Calculated properties

Compound, Space group, System, Theory, Remark, Work function [eV]
HfVS2Se2, Pm, "sheet, 1L nanosheet", HISS, doubtful, 6.9
MgYAl, P63/mmc, "(10-10) surface, 4.4 Å film", HSEsol, -, 3.2
(1 0 0)-oriented CaScTaIr2 surface, I-4m2, film thickness 8.7 Å, r2SCAN+rVV10, -, 3.6
(10-10)-oriented AgMnSe2 surface, P-3m1, film thickness 9.8 Å, optB88-vdW, -, 5.4
ordered Hf0.5Zr0.5Ag, -, "(110) film, thickness ≈ 7 Å, Nb substituted for the outermost Zr", HSE06, -, 4.1
(1 1 0)-oriented TiNb2As surface, I-4, film thickness 14.4 Å, r²SCAN, -, 3.5
(1 1 0)-oriented RuIr8 surface, I4/mmm, film thickness 11.5 Å, r²SCAN, -, 5.6
TiCuAl2, R-3m, "(11-20) surface, 7.1 Å film", r²SCAN, -, 4.0
(0 1 0)-oriented LaAs2 surface, P21/c, film thickness 6.8 Å, PBEsol, doubtful, 4.1
Pt5Ni4, -, "(001) film, ~8 Å thick ({210} of the parent cubic lattice), outermost Ni replaced by Au", MVS, doubtful, 4.7
(1 0 0)-oriented V2HfMoO8 surface, Cmm2, film thickness 9.8 Å, LDA, -, 5.2
(0 1 0)-oriented TaVWSi6 surface, Fmm2, film thickness 4.0 Å, r2SCAN+D3(BJ)-ATM, -, 4.4